DFT results

ordered Zn0.5Cd0.5Se in No. 31 / PBEsol / formation energy: -0.55 eV/atom
Co8SnTa3 in No. 160 / PET-OMat-S (machine-learned potential) / formation energy: -0.16 eV/atom
Sb2Te3 in Fdd2 / PBEsol / formation energy: -0.04 eV/atom [experiment: Sb2Te3 (rhombohedral, R-3m): formation enthalpy -56.5 kJ/mol (298 K)]
CsHg2Se2Te2Tl in No. 5 / r2SCAN / formation energy: -0.48 eV/atom
La3O3Se in No. 148 / optPBE-vdW (remark: doubtful: it includes the strain energy of another functional's geometry) / formation energy: -3.21 eV/atom
Ga4Nb2Ti in No. 139 / MACE-MPA-0 (machine-learned potential) / formation energy: -0.26 eV/atom
In2LaPd4 in No. 139 / vdW-DF2 / formation energy: -0.64 eV/atom
BK3P2 in No. 15 / r2SCAN / formation energy: -0.55 eV/atom
Nb2Pb3Sn in No. 43 / PET-MAD-S 1.6 (machine-learned potential) / formation energy: 0.05 eV/atom
HfSnZr in No. 62 / GAM (remark: doubtful: it includes the strain energy of another functional's geometry) / formation energy: -0.42 eV/atom
Cs4Li2Na2SeTe3 in No. 42 / PBEsol / formation energy: -1.05 eV/atom
CY3 in No. 71 / PBEsol / formation energy: -0.19 eV/atom